First-principles data

At the transition-state theory on RPBE with r2SCAN+rVV10's prefactor level, an isolated Al adatom at an Zn-alloyed B-type step edge on Al(111) (Zn in alternate edge sites) (remark: the same calculation in r2SCAN+rVV10 missed its lab check on barriers; the adatom is metastable, as it's lower once it enters or rearranges the surface; the added element's arrangement is assumed) shows a hop-over (roll-over) step-descent rate per path at 25 °C of 1.3e+09 s⁻¹, a hop-over (roll-over) step-descent rate per path at 100 °C of 6e+09 s⁻¹, a hop-over (roll-over) step-descent rate per path at 250 °C of 3.5e+10 s⁻¹ and a hop-over (roll-over) step-descent rate per path at 400 °C of 9.1e+10 s⁻¹.

According to PBE0-D3(BJ)/SMD//B3LYP-D4 with 12 explicit outer waters, the substitution of H<sub>3</sub>PO<sub>4</sub> for H<sub>2</sub>O in aqueous [TiO(H<sub>3</sub>PO<sub>4</sub>)(H<sub>2</sub>O)<sub>4</sub>]²⁺ to form [Ti(H<sub>2</sub>PO<sub>4</sub>)(H<sub>3</sub>PO<sub>4</sub>)(OH)(H<sub>2</sub>O)<sub>3</sub>]²⁺ (ligand, in any protonation state: phosphate) (remark: not checked against measurements, and ωB97M-V/SMD's mean absolute error on binding constants is 2.5 log units) has a logarithm of the equilibrium constant (log_10 K) at 25 °C of 1.6.

According to DD-RSH-CAM, a cerium-for-gallium substitution (Ce<sub>Ga</sub>) in corundum-type gallium sesquioxide (remark: the carriers may be the host's own; a charge may not be stable; a further charge may be stable; not checked against measurements) has a maximum stable charge state of 2 e.

At the RPBE on rescaled rev-vdW-DF2 geometries level, an interstitial oxygen impurity just beneath the (100) face of copper (O adlayer at 5.1 at./nm² (3 at./cell), most weakly held atom buried at its energetically preferred site 2.15–4.3 Å down, rest of the layer still on the surface) (remark: the same calculation in rev-vdW-DF2 missed its lab check on pure metals) shows an energy referenced to oxygen adsorbed on the surface of 1.77 eV.

At the r2SCAN+rVV10 level, the band of the antisymmetric Pt-C stretch of CH3 bonded to Pt (2 modes per cell) at the reacting site after the step Pt(MeCp)Me3 → C9H15Pt* + H* (Pt(MeCp)Me3 dissociates at a C-H bond of the ring's methyl) on clean (0001) surface of ruthenium (1.0 nm² surface cell) (remark: not checked against measurements; the product may have lower forms) shows an IR band intensity per simulation cell (electric field along the surface normal) of 6.1 km/mol.

At the rev-vdW-DF2 level, the sublimation Ti2(iPr-amd)2Cl6(s) → Ti2(iPr-amd)2Cl6(g) (P21/c molecular crystal with 2 formula units in the primitive unit cell) (remark: this method missed its lab check on differences between like compounds) shows a ΔZPE of sublimation of -2.1 kJ mol⁻¹.

At the r2SCAN+rVV10 level, a chromium-for-molybdenum substitution (Cr<sub>Mo</sub>) in alpha-molybdenum(IV) telluride (remark: this charge state isn't settled) shows a Bader charge of the Cr atom in charge state 0 of 0.87 e and a Bader charge of the Cr atom in charge state -1 of 0.86 e.

According to ωB97M-V/SMD//B3LYP-D4, the first transition state in the aqueous cleavage of the Si-N bond of Si(OH)F2-NHSiH3 (a cluster model of silicon nitride) by two HF (3 further explicit waters, etchant at 1 mol/L, its parts already together, associative path; at this point: Si-F forms and H transfer) has a Wiberg bond order (WBO) of the silicon–nitrogen bond to the leaving group of 0.82, an IAO partial charge of the central Si of 1.98 e, an intrinsic atomic orbital (IAO) charge of the departing nitrogen of -1.20 e and a Si-F Wiberg bond order (forming bond) of 0.17.

According to r2SCAN, an aluminum–carbon defect pair (Al<sub>B</sub>–C<sub>B</sub>) in hexagonal boron nitride (experimental lattice constants, q = -1) (remark: such values missed their lab check) has a N 1s binding energy shift relative to defect-free bulk in the initial-state approximation (single atom 3.5 Å from the defect centre) of -1.45 eV and a N 1s binding energy shift relative to defect-free bulk in the initial-state approximation (single atom 3.7 Å from the defect centre) of -1.57 eV.

At the r2SCAN+rVV10 level, hydroxylated α-Al<sub>2</sub>O<sub>3</sub>(0001) (15.3 μ-OH nm⁻²) after Br-for-OH substitution at 10.2 nm⁻² (1.37 nm² supercell) (remark: a rebuilt layer, which a real surface needn't reach; from a provisional projection) shows a mean ICOHP for Br-Al pairs where the added Br binds to 1 Al of -6.56 eV and a mean Br-Al bond order (ICOBI) for added Br bonded to 1 Al of 0.90.

According to rev-vdW-DF2, the band of the C-C stretch of CH3 bonded to C (mixed with the N-C stretch of CH2 bonded to C and N; the 3rd highest in wavenumber of 3 such; one mode per cell) at the reacting site after the step Hf(NEtMe)4 → Hf(NEtMe)3* + NEtMe* on clean β-Si<sub>3</sub>N<sub>4</sub>(0001) surface (1.5 nm² surface cell) (remark: such values missed their lab check in r2SCAN+rVV10; the product may have lower forms) has a harmonic frequency of 891 cm⁻¹.

According to r2SCAN, an O atom (bonded to 3 In and 1 Ga; 3.24 Å from the defect) at an O vacancy (charge +2; the missing O was bonded to 3 In; nearest metals In at 2.0 Å, In at 2.3 Å, In at 2.4 Å, Ga at 3.1 Å and Ga at 3.4 Å) in amorphous In-Ga-Zn-O (In:Ga:Zn = 3:2:1) (remark: such values missed their lab check; a learned potential made the glass) has a ¹⁷O QCC (C_Q) of 5.21 MHz and an EFG tensor asymmetry of 0.29.

According to transition-state theory on HSE06-D3(BJ)//r2SCAN+rVV10, the ligand transfer Cl* + Hdmae → dmae* + HCl (dmae = 2-dimethylaminoethoxide), which hands dmae to a top Ni atom (originally bonded to 5 Cl) on NiCl2(10-14) (1.44 nm² cell) (remark: r2SCAN+rVV10 missed its lab check on barriers; a higher saddle may lie on the way; a lower path may exist; the barrier may be largely the molecule's release from another site) has a log10(k/s⁻¹) from the adsorbed state at 150 °C of -5.8, a log10(k/s⁻¹) from the adsorbed state at 250 °C of -2.2 and a log10(k/s⁻¹) from the adsorbed state at 350 °C of 0.2.

According to rev-vdW-DF2, the cleavage of NH* to H* + N* on Mo(321) predosed to a coverage of 14.4 NH/nm² (supercell area of 1.11 nm²) (remark: this method missed its lab check on clean surfaces' barriers; the layer rearranges into a higher form than its reference, and a lower one may exist; the search may have missed a lower arrangement of the layer) has a barrier height from the adsorbed reactant to the transition state of 0.89 eV, a reverse barrier referenced to the products adsorbed separately of 1.40 eV and a TS energy shift, covered minus clean surface, gas-referenced of 0.84 eV.

At the DD-PBE0 on r2SCAN+rVV10 geometries level, Sn-alloyed SrZrO<sub>3</sub> perovskite with 6 Sn on the Zr sublattice per 8 formula units (one SQS supercell relaxed to zero stress, P21/m symmetry) (remark: not checked against measurements) shows a calculated band-gap energy of 4.85 eV.

At the ωB97X-D3(BJ) level, the homogeneous gas-phase protolytic reaction between B(CH<sub>3</sub>)(NH<sub>2</sub>)<sub>2</sub> and NH<sub>3</sub> producing B(NH<sub>2</sub>)<sub>3</sub> and CH<sub>4</sub> shows a B-N bond length in the first product (bond formed by the reaction) of 1.43 angstrom, a B–N Mayer bond order in the first product (new bond) of 1.33, a Hirshfeld stockholder charge on the first product's boron atom of 0.20 e, a length of the new hydrogen–carbon bond in the second reaction product of 1.10 angstrom and a MBO(H–C) for the new bond in the second product of 1.00.

According to HSE06, Ta on Hf's site next to a vacancy of O in HfZrO4 (Pc) (polar orthorhombic phase, Hf and Zr in alternate (001) planes, charge 0, spin 1/2, on the O site with 2 Hf and 2 Zr at a mean 2.19 Å, about C1 symmetry, nucleus: Ta with 6 O at 2.03 to 2.18 Å, part of the defect and with the most spin) has a spin density integrated over the atom's Voronoi cell of 0.613 electrons, an atomic s spin population ρ<sub>s</sub> (PAW sphere) of 0.087 electrons, a N<sub>p</sub>↑ − N<sub>p</sub>↓ in the atom's PAW sphere of 0.003 electrons, a d contribution to the site's PAW-sphere spin magnetisation of 0.547 electrons and a f-orbital spin population in the atom's PAW sphere of 0.001 electrons.

According to r2SCAN+rVV10, a V_S–NH complex near the a-SiO<sub>2</sub>/monolayer MoS<sub>2</sub> interface (located in the single layer of MoS<sub>2</sub>, 1.5 Å off interface #1) (remark: one site in one model; not checked against measurements) has a passivation reaction energy (negative if exothermic) exchanging atoms with N2 molecules and H2 molecules (Fermi level at mid-gap of monolayer MoS2) of -2.94 eV and a passivation reaction energy (negative if exothermic) from NH3, releasing H2 (Fermi level at mid-gap of monolayer MoS2) of -1.94 eV.

At the r2SCAN with a full core hole level, an O atom (of a hydroxyl; neighbours Ga at 1.93 Å (which has 5 O), Zn at 2.18 Å (5 O), Zn at 2.24 Å (5 O); H at 0.971 Å; 0.97 Å from the defect) at interstitial H (charge +1; as a hydroxyl; nearest metals Ga at 2.3 Å, Zn at 2.6 Å, Zn at 2.6 Å, Ga at 3.0 Å and Zn at 3.3 Å) in gallium zinc oxide (amorphous, 2 Ga per 1 Zn) (spectral broadening 1 eV, measured ZnO peak used as the energy calibration standard) (remark: such values missed their lab check; a learned potential made the glass) shows an onset energy of the oxygen K-edge NEXAFS spectrum at the 0.25 Mb level of 534.00 eV, a center of gravity of the O K-edge absorption from 528 to 548 eV of 539.39 eV, a position of the 1st of 3 absorption peaks at the O K edge of 535.8 eV, an O K-edge NEXAFS peak energy (2nd peak out of 3) of 539.5 eV and an energy of the 3rd of 3 peaks in the O K-edge XAS spectrum of 542.0 eV.

According to HSE06-D3//r2SCAN+rVV10, GeH4 adsorbed on α-cristobalite SiO2(101) with 4.9 F per nm² (coverage 0.61 per nm², intact) (remark: not checked against measurements) has an adsorption energy, defined as E(adsorbate/surface) − E(surface) − E(free adsorbate) of -0.25 eV.

At the r2SCAN+rVV10 level, a Si atom (bonded to 3 H and N; one of 3 alike) of intact adsorbed trisilylamine on bare Ge(100), with buckled dimers (p(2×2)) (coverage 0.78 per nm²) (remark: at best metastable, as a reacted form is lower) shows a Si–H bond length of 1.48 angstrom, a Si–N bond length of 1.80 angstrom and a height along the surface normal, measured from the adsorbate-free slab's topmost heavy atom of 2.3 angstrom.

According to r2SCAN, an O atom (bonded to 3 Ga; 3.79 Å from the defect) at an O vacancy (charge +2; the missing O was bonded to 3 Ga; nearest metals Ga at 2.1 Å, Ga at 2.4 Å, Ga at 3.0 Å, Ga at 3.1 Å and Ga at 3.6 Å) in indium gallium oxide (amorphous, 1 In per 5 Ga) (remark: not checked against measurements; a learned potential made the glass; includes a lasting rearrangement of the glass; without the cell's charged background, about 0.2 eV higher per unit of positive charge; with the core hole its sign may differ) has an initial-state ΔBE(O 1s) vs. the O mean in the defect-free film of -0.36 eV and a defect-induced initial-state shift in the O 1s binding energy of the same atom of -0.41 eV.

According to rev-vdW-DF2, a single-atom Cl adsorbate on free-standing monolayer 2H-MoS<sub>2</sub> at −2% biaxial strain (remark: not checked against measurements) has a binding energy of the free neutral atom to the sheet (positive if bound) of 0.97 eV.

At the r2SCAN on HSE06 geometries level, a silicon–silicon defect pair (Si<sub>Hf</sub>–Si<sub>Hf</sub>) in hafnon (hafnium(IV) silicate) (charge +1, spin 1/2, about C1 symmetry, nucleus: O with 1 Si at 1.70 Å and 1 Hf at 2.35 Å, with the most spin) (remark: in a test radical the isotropic part was over 25% off the all-electron value) shows an isotropic ¹⁷O HFCC of -87.4 MHz and a ¹⁷O dipolar hyperfine coupling T (A∥ = a<sub>iso</sub> + 2T) of -118 MHz.